First-principles data

Calculations on the reaction SiOC(CH3)(CHC(CH3)(O))* → acac* + Si* on Rh(111) (acac: acetylacetonate) with rev-vdW-DF2 (remark: not checked against measurements) yield a reaction energy (each species adsorbed separately) of 0.29 eV.
Calculations on the reaction Mo(C6H6)2 → Mo(C6H6)* + C6H6 at a full inhibitor layer of acetic acid (bound by AcOH + OH* → C2H3O2* + H2O; 5.4 per nm²) on amorphous Al$_2$O$_3$ with 7.2×10¹⁴ OH/cm² (1.11 nm² periodic slab model) with optB88-vdW//r2SCAN+rVV10 (remark: not checked against measurements; a structure isn't fully relaxed; one patch of a glass that a learned potential made; the reference layer relaxed to a lower form; the separated products may be too high; the slab has a lower form) yield a reaction energy (from the separated reactants to the separated products) of 2.98 eV.
With rev-vdW-DF2, we obtain for the surface reaction AlBr* + H* = Al* + HBr* on the Al/Sc-terminated (111) facet of Al$_3$Sc (remark: this method puts whole depositions too far uphill) a reaction energy (each species adsorbed separately) of 1.73 eV.
Calculations on Ir(CH$_2$CHCH$_2$)$_3$* -> Ir(CH$_2$CHCH$_2$)$_2$(CH$_2$CCH$_2$)* + H* on IrSi(011) with Si termination, in the b < a < c setting with r2SCAN+rVV10//rev-vdW-DF2 (remark: this method puts whole depositions too far uphill) yield a reaction energy (each species adsorbed separately) of -1.70 eV.
With r2SCAN on r2SCAN+rVV10 geometries, we obtain for the reaction Si-O + HF → Si-F + H-O of one molecule with one Si-O bond in amorphous SiO$_2$ containing one OH for every six silicon atoms (simulated as Si$_{36}$O$_{75}$H$_6$) (scission of one 1.62 Å bond chosen for its low-energy product, with 4 O around the attacked silicon and 2 Si subtending 138° at the leaving oxygen) (remark: the same calculation in r2SCAN+rVV10 missed its lab check on reaction energies; the glass is a bond-switching model) a reaction energy (from the free gas and the empty glass, negative if favourable) of -0.68 eV.
Calculations on the reaction O-H* + SiCl4 → O-SiCl3* + HCl on methylated amorphous SiO2 (a model of SiOCH), with 2.8 Si-CH3 and 1.4 OH per nm² (1.45 nm² cell) with ωB97M-V//r2SCAN+rVV10 with a CCSD(T) cluster correction (remark: not checked against measurements; one patch of a glass that a learned potential made; the slab may have a lower form) yield a reaction energy (from the separated reactants to the adsorbed products) of -0.89 eV, a reaction energy (from the separated reactants to the separated products) of -0.63 eV and a desorption energy of the gaseous product of 0.25 eV.
With rev-vdW-DF2, we obtain for MoO(NH$_2$)* → MoO* + NH$_2$* on the Mo/N-terminated β-Mo$_2$N(001) surface (remark: this method puts whole depositions too far uphill) a reaction energy (each species adsorbed separately) of 1.16 eV.
Calculations on the reaction Ir(chd)* + O* → Ir* + cyclo[CH(O)CHCH2CH2CHCH]* on Ir(211) (chd: 1,3-cyclohexadiene) with RPBE//rev-vdW-DF2 (remark: this method puts whole depositions too far uphill) yield a reaction energy (each species adsorbed separately) of 1.42 eV.
With r2SCAN+rVV10//rev-vdW-DF2, we obtain for the elementary step SiN(CH$_3$)$_2$* + H* → HN(CH$_3$)$_2$* + Si* on NiSi(111) with mixed Ni/Si termination (remark: not checked against measurements) a reaction energy (each species adsorbed separately) of 0.05 eV.
With optB88-vdW//r2SCAN+rVV10, we obtain for the reaction NH3 → NH2* + H* on pristine Ru(0001) (1.01 nm² periodic slab model) (remark: not checked against measurements) a reaction energy (from the separated reactants to the adsorbed products) of -1.25 eV.
With rev-vdW-DF2 on r2SCAN+rVV10 geometries, we obtain for the reaction Hf-O + HCl → Hf-Cl + H-O of one molecule with one Hf-O bond in amorphous phase of HfO$_2$ (local geometry of one bond selected for a low transition state: length 2.21 Å, Hf–O–Hf angles involving it 93° and 122°, 7 O nearest neighbours at the attacked Hf, 3 Hf at the leaving O) (remark: the same calculation in r2SCAN+rVV10 missed its lab check on reaction energies; a learned potential made the glass; other bonds change too; the search is unsure in glasses with a metal; the molecule falls apart with no barrier; the attacked bond doesn't fully break; includes a lasting rearrangement of the glass) a reaction energy (from the free gas and the empty glass, negative if favourable) of 0.81 eV.
Calculations on TaCl_ads + H_ads -> Ta_ads + HCl_ads on Al$_3$Ta(110) (Al-terminated) with rev-vdW-DF2 (remark: this method puts whole depositions too far uphill) yield a reaction energy (each species adsorbed separately) of 2.05 eV.
With r2SCAN+rVV10, we obtain for the reaction MoCl3* → MoCl2* + Cl* (further dissociation; following MoCl5 → MoCl4* + Cl* and then MoCl4* → MoCl3* + Cl*; the grafted Mo is bonded to five Co of the surface) on bare Co(0001) surface (0.84 nm² simulation cell) (remark: not checked against measurements; the initial surface has a lower form; the reference surface isn't in its lowest form) a reaction energy of -0.03 eV and a reaction energy (to the product, at the best site found) of -0.55 eV.
Calculations on the reaction Hf(NEtMe)4 → Hf(NEtMe)3* + NEtMe* (opening one of the surface's Si-Si bonds; Hf(NEtMe)4 = tetrakis(ethylmethylamido)hafnium) on silicon (100) surface, 2×1 dimer reconstruction, with one hydrogen atom on each dimer atom (1.18 nm² periodic slab model) with rev-vdW-DF2//r2SCAN+rVV10 (remark: not checked against measurements) yield a reaction energy (from the separated reactants to the adsorbed products, with the surface annealed) of -0.21 eV.
Calculations on the reaction Al(CH2CHCH2)(CH3)2* → Al(CH3)2* + CH2CHCH2* on Al/Co-terminated CoAl(110) with rev-vdW-DF2 (remark: this method puts whole depositions too far uphill; a bond is so stretched that an adsorbate may be little more than its pieces) yield a reaction energy (each species adsorbed separately) of -0.01 eV.
With RPBE//rev-vdW-DF2, we obtain for CH$_2$OH(a) → CHOH(a) + H(a) on the W(110) facet (remark: not checked against measurements) a reaction energy (each species adsorbed separately) of -0.30 eV.
Calculations on dissociation of adsorbed SiFI3 into SiFI2* and I* on Si-terminated Mo3Si(110) with rev-vdW-DF2 (remark: not checked against measurements) yield a reaction energy (each species adsorbed separately) of -0.54 eV.
With RPBE//rev-vdW-DF2, we obtain for dissociation of adsorbed AlCl3F into AlCl3* and F* on Al-terminated Al3Ti(110) (remark: this method puts whole depositions too far uphill) a reaction energy (each species adsorbed separately) of -0.15 eV.
Calculations on the reaction MoHCp(CO)3* + O* → MoH(cyclo[CCHCHCHCH])(CO)3* + OH* on Mo(110) with rev-vdW-DF2 (remark: this method puts whole depositions too far uphill) yield a reaction energy (each species adsorbed separately) of 1.08 eV.
With rev-vdW-DF2 on r2SCAN+rVV10 geometries, we obtain for the reaction Si-N + HF → Si-F + H-N of one molecule with one Si-N bond in Si-rich hydrogenated amorphous silicon nitride (a-SiN:H, 13 at.% H, Si$_{52}$N$_{56}$H$_{16}$ supercell) (lowest among the bonds of this kind examined) (remark: the same calculation in r2SCAN+rVV10 missed its lab check on reaction energies; the glass is a bond-switching model) a reaction energy (from the free gas and the empty glass, negative if favourable) of -1.53 eV.
With RPBE//rev-vdW-DF2, we obtain for splitting of chemisorbed SiHF into adsorbed SiF and a hydrogen adatom on Si-terminated C54-type TiSi$_2$(111) (remark: not checked against measurements) a reaction energy (each species adsorbed separately) of 0.27 eV.
With HSE06-D3(BJ)//r2SCAN+rVV10 with a ωB97M-V cluster correction, we obtain for the reaction H* + H* → H2(g) (recombinative desorption) with one atom from each of two neighbouring top atoms that aren't dimerised (GeH-H and GeH-H) on H-covered Si(001)-2×1, with its top layer of Ge (2.36 nm² simulation cell) (remark: not checked against measurements) a reaction energy (to the separated products) of 0.01 eV, a reaction energy (to the adsorbed products, before desorption) of -0.04 eV and a desorption energy of the gaseous product of 0.05 eV.
With r2SCAN+rVV10//rev-vdW-DF2, we obtain for the step Ni(CH$_3$CH(CH$_2$)NC(CH$_3$)NCH(CH$_3$)CH$_3$)* → Ni* + CH$_3$CH(CH$_2$)NC(CH$_3$)NCH(CH$_3$)CH$_3$* on the Al/Ni-terminated NiAl(110) surface (remark: this method puts whole depositions too far uphill) a reaction energy (each species adsorbed separately) of 0.34 eV.
Calculations on the elementary step SiClI* → SiCl* + I* at the Co/Si-terminated (100) surface of CoSi with optB88-vdW//rev-vdW-DF2 (remark: not checked against measurements) yield a reaction energy (each species adsorbed separately) of 0.03 eV.